Calculated properties

Compound & Space group & System & measured & Theory & Remark & Result \\
\hline
Sc6Cr16Au7 & Fm-3m & - & - & PBE & - & atomic volume 17 Å³ per atom \\
KMg2Ga & F-43m & - & - & PBEsol & doubtful & mean nearest-neighbor separation 3.205 Å \\
Ca6AuMg & C2/m & - & - & PBE & - & mean distance between the magnesium site and the 10 closest atoms 3.591 Å \\
HfPN3 & Amm2 & - & - & vdW-DF-cx & - & ΔEf -1.1 eV atom⁻¹ \\
K2HF & P4/mmm & +3% equibiaxial strain in (110) & - & r2SCAN & - & orientationally averaged effective hole mass (harmonic average) 1.379 m₀; energy difference ΔE with respect to the unstrained lattice 5.737 meV/atom; average in-plane stress (tensile positive) 1.403 GPa \\
HfSiO4 & Cmmm & on the lattice of GeSiO4 & unstrained HfSiO4 (amorphous): band gap 6.0 eV & GW (G0W0@PBE) & - & theoretical band gap 4.0 eV \\
GaAlSb2 & P2/m & - & - & PBE & doubtful: it includes the strain energy of another functional's geometry & ΔEf -0.1 eV atom⁻¹ \\
Sn3SiGe4 & Cm & (001) plane strained biaxially by +1%, remaining dimensions unchanged & - & PBE0 & doubtful: the k-mesh, or the interpolation on it, may be too coarse & theoretical minimum vertical band gap 0.479 eV \\
MgZnSeTe & Pmm2 & - & - & WC & - & effective mass of electrons 0.13 m₀ \\
Pb3Se2Te & Immm & - & - & PET-OMAD-S (machine-learned potential) & - & ΔEf -0.5 eV atom⁻¹ \\
arsenic(III) oxide & Fdd2 & - & - & r2SCAN & - & orientationally averaged effective hole mass (harmonic average) 1.261 m₀ \\
gallium nitride & - & at 8 GPa & GaN (P63mc) at ambient pressure: band gap 3.3 eV (0 K, direct) & PBE & - & theoretical band gap 2.2 eV \\